rhombohedral La2Ru2Zn15 (R-3m)
functional: DFT-r2SCAN
ε_2 at 0.5 eV excluding the intraband (Drude) term: 111
ε_2 at 0.75 eV excluding the intraband (Drude) term: 80
ε_2 at 1 eV excluding the intraband (Drude) term: 53
ε_2 at 1.25 eV excluding the intraband (Drude) term: 42
ε_2 at 1.5 eV excluding the intraband (Drude) term: 32
ε_2 at 2 eV excluding the intraband (Drude) term: 23

NbNiPd (Pmmn)
functional: DFT-r2SCAN
ρ × λ (worst axis): 22.5 ×10⁻¹⁶ Ω m²

orthorhombic Sr7GeN6 (Pbcn)
functional: DFT-r2SCAN
Bader partial charge averaged over Sr sites: 1.39 e
Bader partial charge averaged over Ge sites: 1.76 e
Bader partial charge averaged over N sites: -1.91 e

rhombohedral InHfTe2 (R3m)
functional: r²SCAN+rVV10
electronic density of states at the Fermi level N(E_F): 0.45 per eV per atom